Q: What does hybrid DFT (HSE06) give for Sn_Al in H-phase Ti2AlC (25% Sn substitution)?
A: The density of electronic states g(E) within roughly 0.4 eV on either side of the Fermi level is 0.272 states/eV per atom.

Task: estimate the LAK result for Te substituting for Se (next to 4 Rh) in AgRh5Se8 (F-43m) (12.5% Te).
Answer: density of electronic states g(E) within roughly 0.4 eV on either side of the Fermi level 0.481 states/eV per atom

Q: What does r²SCAN+SOC give for Nb substituting for Zr (6-fold site) in Sc2Zr3C4 (C2/m) (1 in 9)?
A: The density of electronic states g(E) within roughly 0.4 eV on either side of the Fermi level is 0.327 states/eV per atom.

Q: What does N12 give for V_Ti[0] in TiWCoPt (No. 47) (32 atoms/cell)?
A: The density of electronic states g(E) within roughly 0.4 eV on either side of the Fermi level is 1.002 states/eV per atom.

Q: What does r²SCAN+SOC give for Cd substituting for Mg in MgRh2Pt (P4/mmm) (1 in 8)?
A: The density of electronic states g(E) within roughly 0.4 eV on either side of the Fermi level is 0.814 states/eV per atom.

Task: estimate the DFT (r2SCAN) result for V_Si[0] (9-fold site) in HfNi6Si4 (No. 187) (33 atoms/cell) (remark: doubtful: the average over energy may be far from the value at the Fermi level itself, and can even change the other way).
Answer: density of electronic states g(E) within roughly 0.4 eV on either side of the Fermi level 0.490 states/eV per atom

Q: What does r²SCAN+rVV10+SOC give for Hf_Mg[0] in MgSc2Hf (No. 123) (48 atoms/cell)?
A: The density of electronic states g(E) within roughly 0.4 eV on either side of the Fermi level is 1.035 states/eV per atom.

Task: estimate the DFT-PBEsol result for Ba2ZnGa4Ge3 (P-4m2).
Answer: density of electronic states g(E) within roughly 0.4 eV on either side of the Fermi level 0.299 states/eV per atom

Q: What does r²SCAN+rVV10 give for Ti5In2Bi (No. 69)?
A: The density of electronic states g(E) within roughly 0.4 eV on either side of the Fermi level is 0.876 states/eV per atom.

Task: estimate the hybrid DFT (HSE06) result for Sb_As (4-fold site) in ordered CaNi2P0.5As1.5 (No. 21) (sublattice concentration 1/9).
Answer: density of electronic states g(E) within roughly 0.4 eV on either side of the Fermi level 0.415 states/eV per atom

Task: estimate the PBEsol+SOC result for Hg_Al (site 2 of 6) in CoNi3Cu2Al6 (No. 99) (16.7% Hg substitution).
Answer: density of electronic states g(E) within roughly 0.4 eV on either side of the Fermi level 0.380 states/eV per atom, M_tot per cell 0.282 Bohr magnetons, largest local spin magnetic moment μ_spin 0.305 Bohr magnetons and magnitude of the largest atomic orbital magnetic moment 0.014 Bohr magnetons

Task: estimate the r²SCAN+SOC result for Ti8C3P2N3 (No. 164).
Answer: density of electronic states g(E) within roughly 0.4 eV on either side of the Fermi level 0.316 states/eV per atom

Task: estimate the BEEF-vdW result for Au_In[0] (next to 1 Ag, 1 Au, 3 In and 4 Ni) in Ni4AuAgIn6 (No. 10) (36 atoms/cell).
Answer: density of electronic states g(E) within roughly 0.4 eV on either side of the Fermi level 0.489 states/eV per atom

Task: estimate the DFT (r2SCAN) result for Co_Fe (site 4 of 5) in MnFe5Ni (No. 160) (20% Co substitution).
Answer: density of electronic states g(E) within roughly 0.4 eV on either side of the Fermi level 0.799 states/eV per atom, spin polarisation of the electronic states near the Fermi level -60.37 %, M_tot per cell 17.2 Bohr magnetons and largest local spin magnetic moment μ_spin 3.380 Bohr magnetons

Q: What does r²SCAN+D3(BJ) give for Ag substituting for Sb in famatinite Cu3SbS4 (I-42m) (1 in 4)?
A: The density of electronic states g(E) within roughly 0.4 eV on either side of the Fermi level is 0.406 states/eV per atom.

Task: estimate the hybrid DFT (HSE06) result for a neutral Xe interstitial in La3Rh2Pt7 (C2/m) (36-atom cell).
Answer: density of electronic states g(E) within roughly 0.4 eV on either side of the Fermi level 0.493 states/eV per atom

Task: estimate the DFT-PBEsol result for HfSc2PdCu2Zn3 (No. 38).
Answer: density of electronic states g(E) within roughly 0.4 eV on either side of the Fermi level 0.743 states/eV per atom and mixing energy relative to Hf3PdCu2Zn3 and Sc3PdCu2Zn3 in the P-62m structure 3.375 meV/atom

Q: What does hybrid DFT (HSE06) give for Al substituting for Zn in Y2Co2Zn (P4/mbm) (1 in 6) (remark: doubtful: it relaxed to a cell whose proportions differ from the given one's by over 8%)?
A: The density of electronic states g(E) within roughly 0.4 eV on either side of the Fermi level is 0.403 states/eV per atom, the spin polarisation of the electronic states near the Fermi level is 4.98 %, the M_tot per cell is 9.783 Bohr magnetons and the largest local spin magnetic moment μ_spin is 1.733 Bohr magnetons.

Task: estimate the DFT (r2SCAN) result for FeCoNiB3 (No. 8).
Answer: density of electronic states g(E) within roughly 0.4 eV on either side of the Fermi level 0.398 states/eV per atom, spin polarisation of the electronic states near the Fermi level -6.04 % and largest local spin magnetic moment μ_spin 1.645 Bohr magnetons

Task: estimate the DFT (r2SCAN) result for Zr_Au in α-TiAu (6.25% Zr substitution).
Answer: density of electronic states g(E) within roughly 0.4 eV on either side of the Fermi level 0.672 states/eV per atom

Q: What does DFT (r2SCAN) give for TiCu3Al2 (No. 194)?
A: The density of electronic states g(E) within roughly 0.4 eV on either side of the Fermi level is 0.445 states/eV per atom.

Q: What does hybrid DFT (HSE06) give for nickel trialuminide (No. 62)?
A: The density of electronic states g(E) within roughly 0.4 eV on either side of the Fermi level is 0.234 states/eV per atom.

Task: estimate the hybrid DFT (HSE06) result for a neutral Mg-on-Cu antisite in MgCu2In (P63/mmc) (32-atom cell).
Answer: density of electronic states g(E) within roughly 0.4 eV on either side of the Fermi level 0.241 states/eV per atom

Q: What does SOGGA11 give for a neutral Ge vacancy (site 3 of 15) in Ge15C (P1) (32-atom cell)?
A: The density of electronic states g(E) within roughly 0.4 eV on either side of the Fermi level is 0.196 states/eV per atom.